Calculated properties

Sc₃InO₆ [Ia3̄, #206] by DFT (r2SCAN) → density 4.70 g/cm³, energy above competing phases 21 meV/atom, cohesive energy 6.49 eV/atom
MgTaN2 [I41/amd] by r2SCAN+rVV10 → density 9.59 g/cm³, energy above competing phases 72 meV/atom, cohesive energy 6.29 eV/atom, states at Fermi level 0.20 per eV per atom
FeRhPt₄ [P2/m, #10] by DFT (r2SCAN) → density 17.67 g/cm³, energy above competing phases 49 meV/atom, cohesive energy 5.64 eV/atom, states at Fermi level 0.79 per eV per atom
CdP₂ (cadmium diphosphide) [Pna2₁, #33] by r2SCAN+rVV10 → density 4.18 g/cm³, energy above competing phases -28 meV/atom, cohesive energy 2.98 eV/atom; vs experimental value: density 4.18 g/cm³ (α, single crystal, X-ray)
IrS2 [Pnma] by r2SCAN+rVV10 → density 7.81 g/cm³, energy above competing phases 188 meV/atom, cohesive energy 4.93 eV/atom, states at Fermi level 0.57 per eV per atom; vs experimental value: IrS2 (orthorhombic, Pnma): density 8.43 g/cm³
LiSrAs [P6̄m2, #187] by DFT (r2SCAN) → density 3.92 g/cm³, energy above competing phases 37 meV/atom, cohesive energy 3.25 eV/atom
NaCuIn₂S₄ [I4̄2m, #121] by DFT-PBEsol → density 3.96 g/cm³, energy above competing phases 59 meV/atom
LiGdSe₂ [R3̄m, #166] by r2SCAN+rVV10 → density 5.74 g/cm³, cohesive energy 4.75 eV/atom
Sc₄Ta₂C₅ [P2/m, #10] by DFT (r2SCAN) → density 6.94 g/cm³, energy above competing phases 33 meV/atom, cohesive energy 7.13 eV/atom, states at Fermi level 0.27 per eV per atom
Ti₃MoSiB₇ [Cmcm, #63] by DFT (r2SCAN) → density 5.22 g/cm³, energy above competing phases 36 meV/atom, cohesive energy 6.56 eV/atom, states at Fermi level 0.16 per eV per atom
Cu6IrO8 [P2/m] by DFT (r2SCAN) → density 6.40 g/cm³, energy above competing phases 135 meV/atom, cohesive energy 4.22 eV/atom, states at Fermi level 0.21 per eV per atom
KInO₂ [R3̄m, #166] by DFT (r2SCAN) → density 5.33 g/cm³, energy above competing phases -117 meV/atom, cohesive energy 4.05 eV/atom
Er2Os3Ir [P63/mmc] by DFT (r2SCAN) → density 17.30 g/cm³, energy above competing phases -14 meV/atom, states at Fermi level 0.81 per eV per atom
KDyO₂ [R3̄m, #166] by hybrid DFT (HSE06) → density 6.04 g/cm³, energy above competing phases -137 meV/atom; vs experimental value: density 5.95 g/cm³ (α-NaFeO2 type, powder, directly measured, not X-ray density)
Ti₂RuAl [Fm3̄m, #225] by DFT (r2SCAN) → density 6.14 g/cm³, cohesive energy 5.30 eV/atom, states at Fermi level 0.944 per eV per atom
ZnTiN₂ (zinc titanium nitride) [Pmc2₁, #26] by r2SCAN+rVV10 → density 4.93 g/cm³, energy above competing phases 44 meV/atom, cohesive energy 5.11 eV/atom
RhCuAl₂ [Cmme, #67] by DFT (r2SCAN) → density 6.94 g/cm³, energy above competing phases -39 meV/atom, cohesive energy 4.88 eV/atom, states at Fermi level 0.08 per eV per atom
AcB₆ [Pm3̄m, #221] by revTPSS → density 6.62 g/cm³, states at Fermi level 0.10 per eV per atom
Au₅Al₆O₁₂ [P2/m, #10] by DFT (r2SCAN) → density 8.58 g/cm³, energy above competing phases 22 meV/atom, cohesive energy 5.33 eV/atom, states at Fermi level 0.22 per eV per atom
LaScZr₂S₆ [C2/m, #12] by DFT (r2SCAN) → density 4.25 g/cm³, energy above competing phases 60 meV/atom, cohesive energy 5.78 eV/atom, states at Fermi level 0.34 per eV per atom
LiBiSe2 [R-3m] by r2SCAN+rVV10 → density 6.50 g/cm³, energy above competing phases -23 meV/atom, cohesive energy 3.21 eV/atom
orthorhombic BiSbSe3 [Pnma] by optB86b-vdW → density 6.80 g/cm³, energy above competing phases 7 meV/atom
Fe₃Pd₈ [C2/m, #12] by DFT (r2SCAN) → density 10.73 g/cm³, energy above competing phases 7 meV/atom, cohesive energy 4.41 eV/atom, states at Fermi level 0.49 per eV per atom
BaAgScSe₃ [Cmcm, #63] by DFT (r2SCAN) → density 5.70 g/cm³, energy above competing phases 30 meV/atom, cohesive energy 4.41 eV/atom
HfSn₂O₄ [P2₁/c, #14] by r2SCAN+rVV10 → density 7.73 g/cm³, energy above competing phases 45 meV/atom, cohesive energy 6.02 eV/atom
CaSn3F12 [P-1] by DFT (r2SCAN) → density 3.94 g/cm³, energy above competing phases 7 meV/atom, cohesive energy 4.36 eV/atom
ScCu₄P₂ [P4₂/mnm, #136] by DFT (r2SCAN) → density 6.47 g/cm³, energy above competing phases 8 meV/atom, cohesive energy 4.31 eV/atom, states at Fermi level 0.24 per eV per atom
Co4Ge3As [R3] by DFT (r2SCAN) → density 8.93 g/cm³, energy above competing phases 178 meV/atom, cohesive energy 4.14 eV/atom, states at Fermi level 0.46 per eV per atom
alpha-molybdenum trioxide [Pnma, #62] by r2SCAN+rVV10 → density 4.83 g/cm³, cohesive energy 5.71 eV/atom; vs experimental value: density 4.72 g/cm³ (molybdite), cohesive energy 5.5367 eV per atom (rhombic, 0 K)
Pt₃Pb₂ [Pnma, #62] by DFT (r2SCAN) → density 16.48 g/cm³, energy above competing phases 101 meV/atom, cohesive energy 4.68 eV/atom, states at Fermi level 0.35 per eV per atom
BaThSc₂OsGeN [P4/nmm, #129] by DFT (r2SCAN) → density 7.85 g/cm³, energy above competing phases 109 meV/atom, cohesive energy 5.63 eV/atom, states at Fermi level 0.35 per eV per atom
K2SiO3 [Cmce] by DFT (r2SCAN) → density 2.72 g/cm³, energy above competing phases -30 meV/atom, cohesive energy 5.02 eV/atom; vs experimental value: K2SiO3 (orthorhombic): density 2.417 g/cm³